First-principles data

With PET-MAD-S 1.6+D3(BJ) (machine-learned potential), we obtain for ZnCdSi₂As₄ (space group No. 82) a GH of 39.32 GPa, a Young's modulus (Voigt–Reuss–Hill average) of 99.30 GPa, an elastic stiffness constant C11 of 107.2 GPa, an elastic stiffness constant C12 of 51.85 GPa, an elastic stiffness constant C13 of 52.95 GPa and an elastic stiffness constant C33 of 98.36 GPa.
With r²SCAN, we obtain for CuP4 (space group P21/c) a mean density of states in a window of roughly ±0.2 eV centred on EF of 0.324 states/eV per atom.
With GGA-PBEsol, we obtain for Pb₁₁SnAg₂Ni₆ (space group No. 6) a cell volume per atom of 21.8 Å³ per atom.
With r²SCAN, we obtain for the (100) surface plane of ZrScTe (space group No. 129) (12.2 Å thick) a γ_surf of 1.09 J m-2.
Calculations on NbK₂Cl₂Br₄ (space group No. 12) with PBEsol+DMFT yield a largest screened d-shell local moment in the paramagnetic phase of 0.931 μ_B and a max. d-shell μ_inst of 1.640 μ_B.
With HSE06+D3, we obtain for a sheet of Sn₂TiS₆ (space group No. 162) (1L nanosheet) a calculated direct gap Eg,dir of 1.608 eV.
Calculations on a (100) film of Pt₄Rh₄Ru (thickness ≈ 8 Å, indices referred to the ordered cell, Co substituted for the outermost Pt) with GGA-PBEsol yield a workfunction of 4.54 eV.
With HSE, we obtain for neutral antisite In on the Mg sublattice (In_Mg) in spinel In₂MgSe₄ (simulation box of 28 atoms) a calculated largest spacing between adjacent energy levels near the Fermi level of 1.185 eV and a calculated electronic gap between occupied and empty levels of 0.000 eV.